Simulation summary

a shorted capacitor of polar (Pca21) Hf0.5Zr0.5O2 (111) between Ru(0001) electrodes, 6 cation planes thick, ordered alloy, hcp Ru strained to fit the film, abrupt single-domain model, polarization counted from cubic fluorite, with V in place of all the outermost cations and 1/2 O added for each outermost cation at its top interface, polarized toward the top interface | r²SCAN+rVV10 (remark: the same calculation in HSE06 missed its lab check; sensitive to spin; the film became distorted at an interface) | conduction-band offset from the electrode Fermi level (P away from the interface): 1.90 eV | electron SBH at the interface on the head side of the polarization vector: 2.63 eV | hole barrier height for polarization directed away from the interface: 2.67 eV | hole SBH at the interface on the head side of the polarization vector: 1.94 eV
Ti2CN (I4_1/amd), B bound to the N vacancy, B coordinated by 6 Ti, one C_N antisite, vacancy formation included, B referenced to α-rhombohedral B, removed N referenced to elemental N | RPBE on rescaled r²SCAN geometries (remark: not checked against measurements) | solution energy without ZPE correction: 2.25 eV
the reaction OH* → H* + O* on Ni/Si-terminated NiSi(111) precovered with 13.0 O per nm², 1.16 nm² cell | r²SCAN+rVV10//rev-vdW-DF2 (remark: the same calculation in rev-vdW-DF2 missed its lab check on clean surfaces' barriers; the layer has a lower arrangement that the search missed; the surface itself rearranges; the layer rearranges into a lower form than its reference; may include a further rebuilding of the surface) | change in transition-state energy from the clean surface, with both energies relative to the gas: -0.32 eV
Pt (Fm-3m), open step along [11-2] on the (111) surface, unreconstructed, one layer high, from the vicinal (132) surface with terraces 5.5 Å wide | LDA on rescaled PBEsol geometries (remark: the same calculation in r2SCAN+rVV10 missed its lab check) | step energy per repeat unit along the edge: 949 meV | step line energy: 198.6 meV/Å